Computed values

crystal & space group & method & result \\
\hline
KTlBr$_2$ & R$\bar{3}$m & HSE06 & C33 22.47 GPa; C44 10.92 GPa; Voigt-Reuss-Hill Poisson ratio ν$_{VRH}$ 0.306; aggregate compressional wave velocity V$_P$ 2.410 km s⁻¹; polycrystalline transverse sound velocity 1.274 km s⁻¹; Debye temperature derived from elastic moduli 126.2 K \\
C$_6$H$_8$I$_2$N$_2$Ni & P2/c & M06-2X & calculated smallest direct gap 6.466 eV \\